First-principles data

- Ag2SbAlTe4 in I-4, Zn substituting for Ag (ZnAg) (site 2 of 2), sublattice concentration 1/10: revPBE0 (remark: doubtful) net spin moment of the cell 1 μB
- ordered Cd0.4Zn0.6S0.4Te0.6 in Cm, Ga substituting for Cd (GaCd) (next to 4 Te), sublattice concentration 1/6: DFT-LDA (remark: doubtful) net spin moment of the cell 0.334 μB, largest spin moment on one atom 0.053 μB
- ordered Cd0.8Zn0.2Se0.4Te0.6 in C2, Sb substituting for Te (SbTe) (site 3 of 3), sublattice concentration 1/9: DFT-LDA (remark: doubtful) net spin moment of the cell 0.003 μB, largest spin moment on one atom 0.001 μB
- copper metasilicate in Pmma, Mo substituting for Si (MoSi), sublattice concentration 1/8: LDA+U (remark: not the ground state; doubtful) net spin moment of the cell 6 μB, largest spin moment on one atom 0.714 μB
- strontium hafnate in Pnma, Bi substituting for Hf (BiHf), sublattice concentration 1/8: DFT-LDA (remark: doubtful) net spin moment of the cell 0.000 μB, largest spin moment on one atom 0.000 μB
- Cs2Al2P2S in C2/m, neutral P-on-S antisite defect (PS), 35-atom host supercell: TASK net spin moment of the cell 1 μB, largest spin moment on one atom 0.378 μB
- rubidium hydrosulfide in R3m, neutral Rb self-interstitial (Rb(i)), 36-atom host supercell: optPBE-vdW (remark: doubtful: the moment doesn't fit the electron count, so bands are partly filled on this k-mesh) net spin moment of the cell 0.749 μB, largest spin moment on one atom 0.082 μB
- Sr4TiCoO8 in Cmmm, neutral O self-interstitial (O(i)), 28-atom host supercell: r²SCAN+rVV10 (remark: doubtful) net spin moment of the cell 2 μB
- nickel tantalate in P42/mnm, Ca substituting for Ta (CaTa), sublattice concentration 1/8: r²SCAN net spin moment of the cell 5 μB, largest spin moment on one atom 1.374 μB
- GeAs2Te4 in R-3m, Fe substituting for Ge (FeGe), 14.3% Fe doping: HSE net spin moment of the cell 4 μB, largest spin moment on one atom 3.519 μB
- K2NaInP2 in C2/c, C substituting for P, 1 in 8: GGA-PBEsol net spin moment of the cell 1 μB
- SZO in Pnma, Mo substituting for Zr (MoZr), 25% Mo doping: GGA-PBEsol (remark: doubtful: the moment doesn't fit the electron count, so bands are partly filled on this k-mesh) net spin moment of the cell 1.833 μB, largest spin moment on one atom 0.985 μB